DFT results

Q: What does r2SCAN ΔSCF on r2SCAN+rVV10 geometries give for a surface Ti atom (bonded to 5 O, and to N of the adsorbate; 0.8 Å below the adsorbate-free surface's top heavy atom) beside intact adsorbed aniline on bare (101) surface of anatase TiO₂ (coverage = 0.86/nm2) (remark: less sure, as electrons probably drifted into a level that the hole pulls down; less sure for a transition metal in a compound)?
A: The Ti 2p3/2 CLS relative to the substrate component is -0.17 eV and the Ti 2p3/2 XPS shift due to final-state effects, measured from the substrate's own peak is 0.08 eV.

Q: What does ωB97M-V//ωB97X-D3(BJ) give for the gas-phase ligand exchange Sc(MeCp)3 + AlCl3 → Sc(MeCp)2Cl + Al(MeCp)Cl2 (remark: not checked against measurements)?
A: The ΔH_rxn at 298 K is -56.7 kJ/mol, the Gibbs free energy of the products relative to the reactants at 100 °C and 1 bar is -68.1 kJ/mol, the Gibbs free energy of the products relative to the reactants at 200 °C and 1 bar is -71.3 kJ/mol, the Gibbs free energy of the products relative to the reactants at 300 °C and 1 bar is -74.6 kJ/mol and the Gibbs free energy of the products relative to the reactants at 400 °C and 1 bar is -77.9 kJ/mol.